At the r2SCAN on r2SCAN+rVV10 geometries level, a free-standing (101) film of 6 cation layers cut from tetragonal (P42/nmc) Hf0.5Zr0.5O2 (indexed on a 3.6 × 3.6 × 5.2 Å cell, Hf and Zr in alternate planes, with 2 H2O taken up on each face, doped with 1 La for Hf and 1 interstitial H per 45 Å² cell, dopants in the second cation layer at the face with the higher vacuum level before doping) (remark: not checked against measurements) shows a solution energy relative to hexagonal La2O3, H2O and monoclinic HfO2 of -0.603 eV per La. According to r2SCAN on r2SCAN+rVV10 geometries, a free-standing (111) slab of polar orthorhombic (Pca21) ZrO2 with 6 cation layers (polar axis [001], 1×2 slab with 2 OH⁻ added to the positively poled face and 2 H⁺ to the negatively poled face, 2 Zr replaced by La and 1 O removed per 92 Å² cell, La in the outermost cation layer of the positively poled face) (remark: not checked against measurements) has a La dissolution energy from hexagonal-phase La2O3, with monoclinic ZrO2 as by-product of -1.438 eV per La.